DFT results

Q: What does PBEsol on HSE06 geometries give for an O vacancy (charge +1; spin moment 1 μB; 3.0 Å into the amorphous Al2O3 from the interface at the Ga face (0001) of Al0.25Ga0.75N; nearest its centre are Al at 2.0 Å, Al at 2.2 Å and O at 2.2 Å) in a stack of Al2O3 on Al0.25Ga0.75N(0001) (remark: atoms' shifts narrowly missed their lab check; one small model of the interface; the glass has partly ordered)?
A: The defect-induced initial-state Al 2p core-level shift for one atom 3.1 Å from the defect center is 0.31 eV and the defect-induced initial-state Al 2p core-level shift for one atom 3.3 Å from the defect center is 0.49 eV.

Task: estimate the PBEsol on r2SCAN geometries result for interstitial O (1.7 Å into the amorphous Al2O3 from the electrode's outer plane; nearest its centre are O at 0.0 Å, Al at 1.7 Å and Ti at 1.7 Å) in a stack of TiN(001)/a-Al2O3/TiN(001) stack with 5.2 extra O atoms per nm² (remark: atoms' shifts narrowly missed their lab check; one small model of the interface; the stack has a lower, rebuilt form; includes a wider rearrangement of the stack; atoms move off their sites).
Answer: defect-induced initial-state Al 2p core-level shift for one atom 1.7 Å from the defect center -0.76 eV, defect-induced initial-state Ti 2p core-level shift for one atom 1.7 Å from the defect center -0.05 eV, defect-induced initial-state N 1s core-level shift for one atom 2.7 Å from the defect center -0.19 eV, initial-state O 1s binding-energy shift caused by the defect (one atom 2.8 Å from the defect's centre, the 4th highest in value of 4 sorts there) -0.85 eV, defect-induced O 1s XPS binding energy shift in the initial-state approximation for an atom located 2.8 Å from the center of the defect, ranked 3rd of the 4 types there in descending order of value -0.08 eV and initial-state ΔBE(O 1s) due to the defect (single atom, 2nd highest ΔBE of 4 site types 2.8 Å from defect center) 0.00 eV